Simulation summary

r2SCAN+rVV10 gives tungsten cluster (n = 3) on a bare GaAs(110) substrate (lowest-energy configuration found, surface reaction allowed) (remark: it reacts with the surface, and a lower structure may well be missing) a shortest W-W bond length in the cluster of 2.38 Å, a nearest-neighbor distance to a surface As atom of 2.47 Å, a Q_Bader of the cluster of 1.32 e, a cluster-projected net spin moment, Hirshfeld scheme of 0.0 μ_B and a cluster–support adhesion energy, E_adh (gas-phase cluster fixed in the adsorbed geometry as reference, positive for binding) of 10.03 eV.
DFT (PBEsol) predicts that a cluster of 5 W atoms on the clean Ti termination of TiN(111) (most stable of the structures adsorbed flat) (remark: includes a change of the slab's own moment; the slab's magnetism may be an artefact) has a shortest W-W bond length in the cluster of 2.36 Å, a nearest-neighbor distance to a surface Ti atom of 2.48 Å, a Q_Bader of the cluster of -2.80 e, a cluster-projected net spin moment, Hirshfeld scheme of 0.0 μ_B and a cluster–support adhesion energy, E_adh (gas-phase cluster fixed in the adsorbed geometry as reference, positive for binding) of 18.70 eV.
r2SCAN+rVV10 predicts that Ta(110)-supported W3 cluster (most stable of the structures adsorbed flat) has a shortest W-W bond length in the cluster of 2.53 Å, a nearest-neighbor distance to a surface Ta atom of 2.48 Å, a Q_Bader of the cluster of -1.29 e, a cluster-projected net spin moment, Hirshfeld scheme of 0.0 μ_B and a cluster–support adhesion energy, E_adh (gas-phase cluster fixed in the adsorbed geometry as reference, positive for binding) of 14.53 eV.
r2SCAN+rVV10 gives Al(111)-supported W6 cluster (most stable of the structures adsorbed flat) a shortest W-W bond length in the cluster of 2.51 Å, a nearest-neighbor distance to a surface Al atom of 2.53 Å, a cluster-projected net spin moment, Hirshfeld scheme of 0.9 μ_B and a cluster–support adhesion energy, E_adh (gas-phase cluster fixed in the adsorbed geometry as reference, positive for binding) of 17.64 eV.
r2SCAN+rVV10 gives a 6-atom W cluster on the bare, p(2×2)-reconstructed Si(100) surface with buckled dimers (minimum-energy piled-up or vertical arrangement) (remark: an atom lies within the surface) a shortest W-W bond length in the cluster of 2.53 Å, a nearest-neighbor distance to a surface Si atom of 2.45 Å, a Q_Bader of the cluster of 1.27 e, a cluster-projected net spin moment, Hirshfeld scheme of 0.5 μ_B and a cluster–support adhesion energy, E_adh (gas-phase cluster fixed in the adsorbed geometry as reference, positive for binding) of 17.29 eV.
r2SCAN+rVV10 gives W_2 cluster on the clean α-MoO₃(010) surface (minimum-energy piled-up or vertical arrangement) a shortest W-W bond length in the cluster of 2.26 Å, a nearest-neighbor distance to a surface O atom of 1.99 Å, a Q_Bader of the cluster of 2.04 e, a cluster-projected net spin moment, Hirshfeld scheme of 2.8 μ_B and a cluster–support adhesion energy, E_adh (gas-phase cluster fixed in the adsorbed geometry as reference, positive for binding) of 6.32 eV.
r2SCAN+rVV10 predicts that W_3 cluster on monolayer WSe₂ (minimum-energy piled-up or vertical arrangement) has a shortest W-W bond length in the cluster of 2.20 Å, a nearest-neighbor distance to a surface Se atom of 2.49 Å, a Q_Bader of the cluster of 0.71 e, a cluster-projected net spin moment, Hirshfeld scheme of 1.2 μ_B and a cluster–support adhesion energy, E_adh (gas-phase cluster fixed in the adsorbed geometry as reference, positive for binding) of 2.65 eV.
r2SCAN+rVV10 predicts that W_4/h-BN monolayer (most stable of the structures adsorbed flat) (remark: the flat form isn't level) has a shortest W-W bond length in the cluster of 2.31 Å, a nearest-neighbor distance to a surface N atom of 2.23 Å, a Q_Bader of the cluster of 0.62 e, a cluster-projected net spin moment, Hirshfeld scheme of 0.0 μ_B and a cluster–support adhesion energy, E_adh (gas-phase cluster fixed in the adsorbed geometry as reference, positive for binding) of 1.72 eV.
r2SCAN+rVV10 predicts that Cu(100)-supported W3 cluster (most stable of the structures adsorbed flat) has a shortest W-W bond length in the cluster of 2.34 Å, a nearest-neighbor distance to a surface Cu atom of 2.48 Å, a Q_Bader of the cluster of 0.62 e, a cluster-projected net spin moment, Hirshfeld scheme of 0.0 μ_B and a cluster–support adhesion energy, E_adh (gas-phase cluster fixed in the adsorbed geometry as reference, positive for binding) of 8.73 eV.
r2SCAN+rVV10 gives tungsten cluster (n = 2) on a bare MgO(100) substrate (most stable of the structures adsorbed flat) a shortest W-W bond length in the cluster of 2.19 Å, a nearest-neighbor distance to a surface O atom of 2.05 Å, a Q_Bader of the cluster of -0.25 e, a cluster-projected net spin moment, Hirshfeld scheme of 0.0 μ_B and a cluster–support adhesion energy, E_adh (gas-phase cluster fixed in the adsorbed geometry as reference, positive for binding) of 2.68 eV.
r2SCAN+rVV10 predicts that a 3-atom W cluster on bare WC(0001), ending in W (most stable of the structures adsorbed flat) has a shortest W-W bond length in the cluster of 2.43 Å, a nearest-neighbor distance to a surface W atom of 2.46 Å, a Q_Bader of the cluster of -0.40 e, a cluster-projected net spin moment, Hirshfeld scheme of 0.0 μ_B and a cluster–support adhesion energy, E_adh (gas-phase cluster fixed in the adsorbed geometry as reference, positive for binding) of 12.94 eV.